Simulation summary

formula	space group	system	method	remark	result
SrLa2S2F4	I4/mmm	interstitial H, in the growth that favours it most	r2SCAN with HSE06 band edges	-	formation energy in the +1 charge state with the Fermi level at the valence band maximum -0.14 eV
Ca$_{4}$(CN$_{2}$)N$_{2}$	Pnma	Ca vacancy, site 4c at 0.38 0.25 0.88, in the growth that favours it most	r2SCAN with HSE06 band edges	-	formation energy in the +2 charge state with the Fermi level at the valence band maximum 1.51 eV
barium vanadium nitride Ba$_{2}$VN$_{3}$	Cmce	Si atom occupying a N lattice site, site 8f at 0 0.1 0.37, in the growth that favours it most	r2SCAN with HSE06 band edges	-	formation energy in the 0 charge state with the Fermi level at the valence band maximum 2.63 eV
barium metatitanate (BaTiO$_{3}$)	C222$_{1}$	C atom occupying an O lattice site, site 8c at 0.0 0.16 0.92, in the growth that favours it most	r2SCAN with HSE06 band edges	-	formation energy in the +4 charge state with the Fermi level at the valence band maximum -6.55 eV; formation energy in the +3 charge state with the Fermi level at the valence band maximum -3.82 eV
tetragonal terbium(III) phosphate	-	Mn atom occupying a Tb lattice site, in the growth that favours it most	r2SCAN with HSE06 band edges	-	formation energy in the +1 charge state with the Fermi level at the valence band maximum 1.07 eV
strontium calcium oxide SrCa$_{4}$O$_{5}$	C2/m	Ca interstitial, in the growth that favours it most	r2SCAN with HSE06 band edges	-	formation energy in the +2 charge state with the Fermi level at the valence band maximum -1.99 eV
rutile (titanium(IV) oxide)	-	Ru atom occupying a Ti lattice site, in the growth that favours it most	r2SCAN with HSE06 band edges	-	formation energy in the +1 charge state with the Fermi level at the valence band maximum -1.34 eV; formation energy in the 0 charge state with the Fermi level at the valence band maximum 0.37 eV; formation energy in the -1 charge state with the Fermi level at the valence band maximum 2.55 eV; formation energy in the -2 charge state with the Fermi level at the valence band maximum 5.04 eV
lithium aluminum nitride (Li$_{3}$AlN$_{2}$)	Ia-3	Al interstitial, in the growth that favours it most	r2SCAN with HSE06 band edges	further charges may be stable	formation energy in the +3 charge state with the Fermi level at the valence band maximum -3.45 eV; formation energy in the +2 charge state with the Fermi level at the valence band maximum -0.19 eV